Calculations on SiHMe3 adsorbed on hydroxylated hexagonal La2O3(0001), with 10.0 OH per nm² (intact molecule, surface coverage 0.83 nm^-2) with ωB97M-V//r2SCAN+rVV10 (remark: not checked against measurements; one of several forms of this termination; the surface is metastable, as it has a lower form) yield an electronic adsorption energy ΔE_ads, exothermic negative of -0.58 eV.

Calculations on gaseous SiF3(dmp)⁺ (doublet, rearranged, cation of: (3-dimethylaminopropyl)trifluorosilane) with ωB97X-D3(BJ) yield a closest Si-F distance of 1.567 Å, a closest Si-C distance of 1.841 Å and a distance between the silicon and nitrogen atoms of 3.450 Å.

Calculations on Al substituting for Ni in amorphous Ni50Ta50 (arithmetic mean over sites) with r2SCAN meta-GGA (remark: this method missed its lab check; a learned potential made the glass; only 2 sites gave a value; sites were chosen for an easy hop of the host's atom) yield a ΔQ relative to Ni self-diffusion (ΔEm − Eb, vacancy mechanism, Eb > 0 for attraction) of 0.29 eV.

With DFT (PBEsol), we obtain for a Na substitutional on C in 4H-SiC (P6_3mc) (4H phase, off-center Na_C(h) in the +3 charge state, akin to a vacancy-interstitial complex) (remark: from a small supercell, whose images affect the defect strongly; rough, as a distortion around the defect is nearly unstable) a stretching constant k(Na–Si) for the nearest Si among atoms neighboring Na or its starting site of 8.4 eV/Å², a Na–C bond-stretching force constant k (2 closest C among the neighbours of Na and of its original site) of 2.6 eV/Å², a longitudinal force constant between Na and each of the 2nd to 3rd nearest Si atoms neighboring it or its starting site of 7.0 eV/Å², a stretching constant k(Na–C) for the 3rd–4th nearest C among atoms neighboring Na or its starting site of 1.2 eV/Å² and a longitudinal spring constant between sodium and its 4th nearest silicon atom among the neighbors of its relaxed and initial positions of 1.0 eV/Å².

With r2SCAN+rVV10, we obtain for one HF molecule in hydrogenated a-C containing 36 atom % H (C96H54 supercell) (at rest in the deepest energy well of a single cell, centered 2.75 Å from the closest atom of the undisturbed matrix, with a closest contact of 2.04 Å between H and C) (remark: the glass is a bond-switching model) a rigid-host harmonic ω_max of the guest of 3500 cm⁻¹, a 2nd highest harmonic frequency from the guest-only partial Hessian of 630 cm⁻¹, a 3rd highest harmonic vibrational wavenumber of the guest in the rigid glass of 470 cm⁻¹, a 4th highest harmonic normal-mode frequency of the gas species with the glass network fixed of 140 cm⁻¹, a 5th highest harmonic normal-mode frequency of the gas species with the glass network fixed of 80 cm⁻¹ and a 6th highest harmonic normal-mode frequency of the gas species with the glass network fixed of 50 cm⁻¹.

With r2SCAN meta-GGA, we obtain for a Ga atom (bonded to 5 O at 1.83 to 2.17 Å) in amorphous In-Ga-Zn oxide (In:Ga:Zn = 3:1:2) (defect-free, quenched sample 4) (remark: such values missed their lab check; a learned potential made the glass) a ⁷¹Ga quadrupolar coupling constant C_Q of -21.2 MHz and a η (EFG) of 0.89.

Calculations on H at an interstitial site in AlAs (lowest-energy structure taken separately for each charge) with DD-r2SCAN (remark: not checked against measurements) yield a transition level ε(+/−) measured from the VBM of 1.12 eV, a pressure coefficient of ε(+1/-1) − EV of -30 meV/GPa and a rate of change with pressure of EC − ET for the (+1/-1) level of 12 meV/GPa.

Calculations on Ca-doped polar orthorhombic HfO2 (Pca2₁) with Ca on 3.12% of cation sites and charge-compensating vacancies on 1.56% of O sites (coherently strained (001) film, +3% biaxial, disorder represented by one Hf31CaO63 quasirandom cell, single ferroelectric domain, 1-axis long, 3-axis parallel to the fluorite-referenced polarization) with DFT (PBEsol) (remark: not checked against measurements) yield a C44 of 76 GPa, a C55 of 39 GPa and a C66 of 85 GPa.

Calculations on As on Si's site next to interstitial N in diamond cubic Si (Fd-3m) (charge +1, spin 1/2, about C1 symmetry, nucleus: N with 3 Si at 1.74 to 1.79 Å, part of the defect, 1.74 Å from the atom with the most spin) with r2SCAN on HSE06 geometries (remark: this charge is never the stable one; in a test radical the isotropic part was over 25% off the all-electron value) yield an isotropic ¹⁴N hfcc of 9.64 MHz and a ¹⁴N anisotropic hyperfine constant b (A∥ = a + 2b) of 1.00 MHz.

With r2SCAN+rVV10//rev-vdW-DF2, we obtain for the surface reaction NH* → H* + N* on the Si-terminated MnP-type RhSi(011) surface (axes b < a < c) (remark: the same calculation in rev-vdW-DF2 missed its lab check) a forward activation barrier from the adsorbed reactant of 1.73 eV.

Calculations on the gas-phase dissociation InBrI → InI + Br with r2SCAN-D4//ωB97X-D3(BJ) (remark: not checked against measurements) yield a 0 K bond dissociation energy of 1.76 eV.

Calculations on the binding of C2H7NO to [Ru(C2H7NO)(H2O)4]³⁺ in water to give [Ru(C2H7NO)2(H2O)2]³⁺ and 2 H2O (ligand, in any protonation state: ethanolamine) with r2SCAN-D4/SMD//B3LYP-D4 with 12 explicit outer waters (remark: the same calculation in ωB97M-V/SMD missed its lab check; the method's mean absolute error on like measurements is 1.9 log units; a structure keeps a stray imaginary mode) yield a log10 K_assoc at T = 25 °C of 7.8.

Calculations on polar o-HfO2 (Pca21) with 12.5% Y on the cation sublattice, 3.12% compensating vacancies on the O sublattice and sequential dopant filling of neighboring cation planes normal to the a axis (fully relaxed Hf28Y4O62 supercell) with DFT-LDA yield a unit-cell dimension a of 5.186 Å, a unit-cell dimension along the b axis of 5.031 Å and a c lattice parameter of 5.042 Å.

With HSE06 + Boltzmann transport with a constant mean free path, we obtain for CsRh2As2 (I4/mmm) (r2SCAN structure) (remark: the same calculation in r2SCAN missed its lab check; so anisotropic that a polycrystal's value can lie far from the mean) an apparent carrier concentration from the magnitude of the mean Hall coefficient at 295 K of 0.685 ×10²² cm⁻³ and a Hall mobility per nm of mean free path at 295 K of 3.17 cm²/Vs.

With HISS, we obtain for defect complex of W_In and H near the interface of amorphous HfO2 on amorphous In3GaZn2O8 (at a depth of 3.0 Å in amorphous In3GaZn2O8 from interface 1) (remark: one site in one model; the glass itself may hold the carrier; the passivant doesn't stay bonded at the defect; the same calculation in HSE06 missed its lab check) a (+4/+3) charge transition level above the VBM of amorphous In3GaZn2O8 of 2.61 eV and a (+3/+1) charge transition level above the VBM of amorphous In3GaZn2O8 of 2.97 eV.

With transition-state theory on HSE06-D3(BJ)//r2SCAN+rVV10, we obtain for butanethiol adsorbed on a-TiO2 with a surface OH coverage of 4.1 per nm² (slab cell with a surface area of 1.46 nm²) (remark: not checked against measurements; one patch of a glass that a learned potential made) an activation energy of non-dissociative desorption at 250 °C (Arrhenius) of 1.14 eV, a log10 k_des (k_des in s⁻¹) for desorption of the intact molecule at 150 °C of 3.9, a log10 k_des (k_des in s⁻¹) for desorption of the intact molecule at 250 °C of 6.6, a log10 k_des (k_des in s⁻¹) for desorption of the intact molecule at 350 °C of 8.3 and a log10 k_des (k_des in s⁻¹) for desorption of the intact molecule at 450 °C of 9.6.

With r2SCAN+rVV10//rev-vdW-DF2, we obtain for decomposition of adsorbed Al(CH3)Br2 to adsorbed AlBr2 and adsorbed CH3 on the Mo(111) surface (remark: this method puts whole depositions too far uphill) an energy of reaction with all species adsorbed separately of 0.08 eV.

Calculations on decomposition of adsorbed Ru(C2H5)F4 to adsorbed RuF4 and adsorbed C2H5 on the Ru(0001) surface with harmonic transition-state theory on r2SCAN+rVV10//rev-vdW-DF2 (remark: the same calculation in rev-vdW-DF2 missed its lab check on barriers; the saddle has no imaginary mode on a rigid slab; further bonds break past the saddle) yield a log10 of the forward rate constant in s⁻¹ at 200 °C of 8.9, a log10 of the forward rate constant in s⁻¹ at 300 °C of 9.6, a log10 of the forward rate constant in s⁻¹ at 400 °C of 10.1 and a log10 of the site-normalized backward rate constant in s⁻¹ at unit coverages, 300 °C of 7.6.

Calculations on an extra Cu atom in amorphous Al2SiO5 (charge +2, mean over cells' lowest sites) with r2SCAN meta-GGA (remark: a learned potential made the glass) yield a Bader charge of Cu of 1.25 e and a net spin magnetization of 1 μ_B.

With r2SCAN meta-GGA, we obtain for Ag segregated to the coincidence interface between Mo(001) and TiN(001) (1 solute per 0.79 nm², 8:9 surface unit cell match, twist angle 45°, TiN strain -0.7% and -0.7%) (remark: not checked against measurements; an idealized interface, with no sites tried inside the TiN) a solute free-surface segregation energy, TiN fracture surface vs bulk Mo substitutional site (negative if favourable) of -0.47 eV.

With LAK on r2SCAN geometries, we obtain for Mg-doped GaAs (F-43m, 6.9×10²⁰ cm⁻³, 3.12% of Ga sites substituted) (periodically doped with neutral impurities, r2SCAN cell parameters from before doping, excluding SOC) (remark: not checked against measurements) a number of mobile holes per impurity atom of 1.

Calculations on interstitial O in loosely packed, low-density amorphous InGaZnO4 (5.24 g/cm³) (at a site where it rests at charge 0 as a peroxide ion, with O bonded to Ga at 1.93 Å, Zn at 2.25 Å, In at 2.48 Å, and O bonded to Zn at 2.11 Å, In at 2.15 Å, Zn at 2.38 Å) with HSE06 hybrid DFT (remark: a learned potential made the glass; not checked against measurements, and a related check on crystals missed; one site in one model) yield a transition level ε(0/2−) measured from the VBM of 1.50 eV.

With DFT (PBEsol), we obtain for vacancy-compensated Zn-doped wurtzite Al0.67Sc0.33N (Zn on 6.25% of cation sites, vacancies on 2.08% of N sites) (zero stress, one Al29Sc16Zn3N47 special quasirandom structure (SQS), single-domain) (remark: not checked against measurements) an e33 piezoelectric coefficient of 2.67 C/m2, an e31 piezoelectric coefficient of -0.69 C/m2, an e15 piezoelectric coefficient of -0.26 C/m2 and an e31,f piezoelectric coefficient of a substrate-clamped film of -2.57 C/m2.

With RPBE + dilute-defect thermodynamics, we obtain for an Al-on-Y antisite defect in YAl2 (Fd-3m) (remark: not checked against measurements) an E_f^eff (300 °C, stoichiometric) of 1.61 eV, an Arrhenius formation energy at 300 °C in Al-rich material (0.2 at.% excess Al) of 0.00 eV and an Arrhenius formation energy at 300 °C in Y-rich material (0.2 at.% excess Y) of 3.35 eV.

With transition-state theory with Eckart tunneling on ωB97M-V//ωB97X-D3(BJ), we obtain for the gas-phase abstraction Ru(PhEt)(chd) + H → Ru(cyclo[C(CHCH3)CHCHCHCHCH])(chd) + H2 (PhEt: ethylbenzene, chd: 1,3-cyclohexadiene) (remark: not checked against measurements) a log₁₀[k∞(100 °C)/(cm³ molec⁻¹ s⁻¹)] of -14.6, a log₁₀[k∞(200 °C)/(cm³ molec⁻¹ s⁻¹)] of -13.9, a log₁₀[k∞(300 °C)/(cm³ molec⁻¹ s⁻¹)] of -13.4 and a log₁₀[k∞(400 °C)/(cm³ molec⁻¹ s⁻¹)] of -13.0.

Calculations on antipolar Pbca-HfO2 with 3.12% of the host cations replaced by strontium and 1.56% of the oxygen sites left vacant to compensate (in-plane lattice fixed to the polar phase's (111) plane at -3% biaxial strain, most stable orientation of this phase, one Hf31SrO63 special quasirandom structure) with DFT-LDA (remark: not checked against measurements) yield an energy relative to the polar o-phase (Pca2_1) film of -30.8 meV per formula unit.

Calculations on substitutional C on Si sites at the (131) twin boundary of C54-TiSi2 (A = 0.73 nm² per solute, unit cell set with c > b > a) with RPBE (remark: not checked against measurements) yield a solute-induced change in the work of separation per solute atom in the Rice-Wang model, lowest-energy site on either fracture surface (negative = embrittling) of -0.38 eV.

Calculations on an isolated HfO2(011) slab of 5 cation layers cleaved from the bulk polar orthorhombic Pmn21 phase (indexing cell: 3.4 × 5.1 × 3.8 Å, positive face: added F⁻, negative face: F replacing O, coverage per face: 1 per 43 Å² cell) with one-shot HSE06 on r2SCAN+rVV10 orbitals and geometries (remark: not checked against measurements; includes the effect of the field from its faces' net charge; it may have no barrier to the lower form; only metastable) yield a slab excess energy over the bulk crystal and isolated HF and H2O at 0 K, divided by the combined area of both faces of 0.731 J m-2 and an energy above the monoclinic bulk (space group P21/c), with HF and H2O referenced to the free molecules at 0 K of 334.3 meV per cation.

Calculations on the aqueous cleavage of the Si-O bond of Si(OH)3-OH by NH2OH (by its O) (3 further explicit waters, etchant at 1 mol/L, associative path) with DLPNO-CCSD(T)/CBS//B3LYP-D4 plus ωB97M-V/SMD solvation (remark: this method missed its lab check) yield a relative Gibbs energy of the pre-reactive complex (25 °C, separated reactants as zero) of 26.4 kJ mol⁻¹, a first transition-state free energy referenced to the reactants at infinite separation (silicon–oxygen bond formation, 25 °C) of 54.2 kJ mol⁻¹, a G_rel of the 1st intermediate (adduct, T = 25 °C, referenced to separated reactants) of 41.0 kJ mol⁻¹, a G_rel of the 2nd TS (H transfer, 25 °C, reference: reactants at infinite separation) of 78.6 kJ mol⁻¹, a Gibbs free energy of the second intermediate (adduct) relative to the separated reactants at 25 °C of 72.3 kJ mol⁻¹ and a relative Gibbs energy of the post-reaction complex (25 °C, separated reactants as zero) of 28.3 kJ mol⁻¹.

Calculations on a short-circuited capacitor of tetragonal P4mm BaTiO3(001) with TiN(001) electrodes (16 cation planes thick, ending in TiO2 below and BaO above, rock-salt TiN strained to fit the film, abrupt single-domain model) with LDA on r2SCAN+rVV10 geometries (remark: not checked against measurements; the electrode is strained by up to 6.1%; carriers spilled into the film in r2SCAN+rVV10, so barriers and fields reflect a pinned band edge, not the interface; rough, as the potential in the film isn't linear) yield an up-minus-down polarization difference in n-type SBH, averaged over both electrodes of 0.17 eV.

With rev-vdW-DF2, we obtain for the reaction CoCp(CO)* → Co(CO)* + (Cp)* on Al/Co-terminated CoAl(110) (remark: this method missed its lab check; DFT didn't follow the whole path) a forward activation barrier from the adsorbed reactant of 1.25 eV.

With transition-state theory on rev-vdW-DF2//r2SCAN+rVV10, we obtain for the reaction Ru(EtCp)2 → C14H17Ru* + H* (by C-H scission; Ru(EtCp)2 = bis(ethylcyclopentadienyl)ruthenium) at a full inhibitor layer of aniline (bound by aniline → C6H6N* + ½ H2; 3.4 per nm²) on bare WC(0001), ending in W (10 Pa gas pressure, 0.88 nm² cell) (remark: not checked against measurements; an unconfirmed saddle; assumes that the H is carried off; crowded by its periodic images; other bonds change too; with estimated vibrations) a log10(r_net / s⁻¹) per site at 150 °C, competing reactions neglected of -6.5, a log10(r_net / s⁻¹) per site at 250 °C, competing reactions neglected of -5.5 and a log10(r_net / s⁻¹) per site at 350 °C, competing reactions neglected of -4.7.